Al5P2As3 (I-4m2) | PET-OMat-S (machine-learned potential) | ΔE_f: -0.53 eV per atom